{"formula": "WMo2S3Se3", "sg": "Cm, #8", "case": "two-dimensional crystal, 1 ML", "xc": "PET-OMat-S+D3(BJ) (machine-learned potential)", "energy of cleavage [J/m^2]": 0.5}
{"formula": "SnSSe", "sg": "C2/m, #12", "case": "two-dimensional crystal, 3-layer", "xc": "PBE+D3(BJ)", "energy of cleavage [J/m^2]": 0.4}
{"formula": "In3GaSe4", "sg": "Cm", "case": "sheet, 1 layer", "xc": "PBE+D3(BJ)", "energy of cleavage [J/m^2]": 0.3}
{"formula": "HfSn3S8", "sg": "C2/m", "case": "sheet, 1 layer", "xc": "PET-OMat-S+D3(BJ) (machine-learned potential)", "energy of cleavage [J/m^2]": 0.3}
{"formula": "GeSb2Te4", "sg": "R3m", "case": "sheet, 2 layers", "xc": "r2SCAN+rVV10", "energy of cleavage [J/m^2]": 0.4}
{"formula": "Mo2S3Se", "sg": "C2/m", "case": "sheet, 1 layer", "xc": "PET-OMat-S+D3(BJ) (machine-learned potential)", "energy of cleavage [J/m^2]": 0.5}
{"formula": "PtS2 (platinum sulfide)", "sg": "P-3m1, #164", "case": "two-dimensional crystal, 1 ML", "xc": "PBE+D3(BJ)", "energy of cleavage [J/m^2]": 0.6}
{"formula": "Sn2S2SeTe", "sg": "Cm, #8", "case": "two-dimensional crystal, 1 ML", "xc": "DFT (LDA)", "energy of cleavage [J/m^2]": 0.2}
{"formula": "HfSnS3Se", "sg": "Cm, #8", "case": "two-dimensional crystal, 2-layer", "xc": "rev-vdW-DF2", "energy of cleavage [J/m^2]": 0.4}
{"formula": "AlCl3", "sg": "C2/m", "case": "sheet, 4 layers", "xc": "PBE+D3(BJ)", "energy of cleavage [J/m^2]": 0.2}
{"formula": "ordered W0.5Mo0.5Se2", "sg": "Pmmn, #59", "case": "two-dimensional crystal, 1 ML", "xc": "PET-MAD-S 1.6+D3(BJ) (machine-learned potential)", "energy of cleavage [J/m^2]": 0.4}
{"formula": "HfZrS4", "sg": "P2/m", "case": "sheet, 2 layers", "xc": "MACE-MPA-0+D3(BJ) (machine-learned potential)", "energy of cleavage [J/m^2]": 0.4}
{"formula": "rhombohedral BiI3", "sg": "R-3", "case": "sheet, 1 layer", "xc": "MACE-MPA-0+D3(BJ) (machine-learned potential)", "energy of cleavage [J/m^2]": 0.2}
{"formula": "BiSbTe3", "sg": "P21/m, #11", "case": "two-dimensional crystal, 1 ML", "xc": "PBE+D3(BJ)", "energy of cleavage [J/m^2]": 0.4}
{"formula": "InTe (indium telluride)", "sg": "R3m, #160", "case": "two-dimensional crystal, 2-layer", "xc": "SevenNet-0+D3(BJ) (machine-learned potential)", "energy of cleavage [J/m^2]": 0.3}
{"formula": "In2Te5 (indium telluride)", "sg": "Cmc21, #36", "case": "two-dimensional crystal, 2-layer", "xc": "DFT (LDA)", "energy of cleavage [J/m^2]": 0.3}